{"compound": "bare cubic TaN(100), distorted", "system": "surface Ta atom (bonded to 5 N, and to C of the adsorbate; 0.5 Å below the adsorbate-free surface's top heavy atom) beside reacted acetylacetone (enol) (split into C5H7O (on Ta) and OH (on Ta)), coverage 0.65 per nm²", "method": "PBEsol ΔSCF on r²SCAN+rVV10 geometries", "remark": "its lab check passed, but had no case like this; the thin slab distorts; the surface is metastable, as it has a lower form; the slab is probably too thin, so it may be 0.4 eV off; other products may be lower", "Ta 4f7/2 BE shift from the substrate signal [eV]": -0.55}